In₂SnSiO₆ (space group P31m) by MACE-MPA-0 (machine-learned potential) → formation energy -1.81 eV/atom
intermetallic ScPdGa(11-20) surface (space group P-6m2), 8.7 Å slab by HSEsol → calculated band gap 0.00 eV
intermetallic Hf₂PdAu₃(110) surface (space group P4mm), 7.4 Å slab by PBEsol → work function 4.52 eV
intermetallic Ti₂MnFe(110) surface (space group P4/mmm), 8.3 Å slab by PBEsol → work function 4.64 eV
Nb6NiCu (space group I4/mmm), (100) surface, 6.9 Å film by HISS → calculated band gap 0.00 eV
MnSe (space group P4/nmm), Sb substituting for Mn, 1 in 16 by LDA (remark: doubtful: it includes the strain energy of another functional's geometry) → substitution energy 2.43 eV
α-Ta₂C by HSE06 → density of states within about 0.4 eV of the Fermi level 0.207 states/eV per atom, shear modulus (Hill average) 149.7 GPa, Young's modulus (Hill average) 380.8 GPa, elastic constant C11 504.0 GPa, elastic constant C12 184.7 GPa, elastic constant C13 146.2 GPa
Cs₂PoBr₆ (space group Fm-3m), neutral Br vacancy defect (Vac_Br), 36 atoms/cell by HISS (remark: doubtful) → calculated widest gap near the Fermi level 1.740 eV
calcium gold aluminum silicide CaAu₄Al₈Si (space group P4mm), neutral Au vacancy defect (Vac_Au) (site 1 of 4), 28 atoms/cell by r2SCAN → density of states within about 0.4 eV of the Fermi level 0.287 states/eV per atom
intermetallic Co₃CuAl₂ (space group P4mm), neutral Cu vacancy defect (Vac_Cu), 24-atom supercell, referenced to the pure elements by r2SCAN (remark: doubtful: it includes the strain energy of another functional's geometry) → formation energy 1.04 eV
calcium silver tin sulfide CaAg₂SnS₄ (space group I-42m), (100) surface, 9.2 Å slab by r2SCAN+D3(BJ)-ATM → ionization energy 5.81 eV
intermetallic IrSn₂ (space group Fm-3m), Sn-site Pd (Pd_Sn), site fraction 1/16 by r2SCAN → density of states within about 0.4 eV of the Fermi level 0.452 states/eV per atom
intermetallic LaYCo₂ (space group C2), Co-site Ir (Ir_Co) (site 1 of 2), site fraction 1/14 by r2SCAN → lattice constant a 4.118 Å, lattice constant b 10.64 Å, lattice constant c 3.924 Å, mean distance from the doped site to its 2 nearest neighbours 2.487 Å, change in volume per atom 0.810 %
magnesium molybdenum fluoride MgMoF₅ (space group C2/c) by r2SCAN (remark: not the ground state) → calculated widest gap near the Fermi level 2.028 eV, calculated gap between filled and empty levels 2.028 eV
Fe₆B₂Ge (space group Immm), B-site C (C_B) (next to 1 B and 8 Fe), site fraction 1/8 by r2SCAN → density of states within about 0.4 eV of the Fermi level 0.611 states/eV per atom, spin polarisation near the Fermi level -36.49 %, net spin moment of the cell 52.04 μB, largest spin moment on one atom 2.486 μB
cesium zinc arsenide CsZnAs (space group P-6m2), (11-20) surface, 4.2 Å slab by r2SCAN → electron affinity 1.38 eV
Ba3Sr2In4 (space group P-3m1), (10-11) surface, 18.4 Å film by HSE06 → calculated band gap 0.00 eV
intermetallic Fe₂CoPd (space group P4/mmm), Pd-site Pt (Pt_Pd) (site 1 of 2), 8.33% Pt doping by PBEsol → density of states within about 0.4 eV of the Fermi level 0.835 states/eV per atom, spin polarisation near the Fermi level -61.88 %, net spin moment of the cell 92.16 μB, largest spin moment on one atom 3.004 μB
GeSi₆C (space group R3m) by r2SCAN+SOC → volume 18.1 Å³/atom
CaMg2AsSb (space group P3m1), neutral Mg interstitial, 45-atom cell by LDA → calculated widest gap near the Fermi level 0.377 eV, calculated gap between filled and empty levels 0.000 eV
InBr3 (space group C2/m), sheet, 2 layers by r2SCAN → ionization energy 7.65 eV
intermetallic Rh₃Pt(0001) surface (space group P6₃/mmc), 8.8 Å slab by LDA (remark: doubtful: it includes the strain energy of another functional's geometry) → surface energy 2.38 J/m2
InGaZnO4 (space group R3m), Au substituting for Zn, 1 in 4 by r2SCAN+rVV10 → substitution energy 5.21 eV
Ta19MoNb4C12 (space group P3m1) by BEEF-vdW → density of states within about 0.4 eV of the Fermi level 0.323 states/eV per atom
SrGa2Se2Te2 (space group Cccm), neutral Sr-on-Te antisite, 28-atom cell by PBEsol → largest shift of a host atom 1.142 Å
yttrium vanadium oxide YVO₄ (space group I4₁/amd), Y-site Nb (Nb_Y), site fraction 1/6 by HSE06 → calculated widest gap near the Fermi level 3.547 eV, calculated gap between filled and empty levels 0.523 eV; vs experiment: undoped YVO4 (I41/amd): optical gap = 4.0 eV (absorption edge, approximate)
ScV2B6 (space group P6/mmm), neutral Sc-on-V antisite, 27-atom cell, from the pure elements by LDA (remark: doubtful: it includes the strain energy of another functional's geometry) → formation energy -0.67 eV
intermetallic MgCd₂Sc₃Ta₃ (space group Fmm2) by PBEsol → mean distance from Cd to its 12 nearest neighbours 3.085 Å
Rb₂Sb₂SSe₃ (space group P1), Se-site Cl (Cl_Se) (site 2 of 3), site fraction 1/12 by PBEsol → substitution energy -0.59 eV
intermetallic Fe₆IrGa (space group R-3m) by LDA → density of states within about 0.4 eV of the Fermi level 0.907 states/eV per atom, spin polarisation near the Fermi level -15.97 %, largest spin moment on one atom 2.412 μB
Ba₃Ti₃PO₈ (space group P1), widely separated impurity pair by HSE06 (remark: doubtful: it includes the strain energy of another functional's geometry) → interaction energy of the pair (negative for attraction) -2.514 eV
thallium palladium mercury chloride Tl₂PdHgCl₆ (space group C2/m) by HSE06 → calculated smallest direct gap 3.089 eV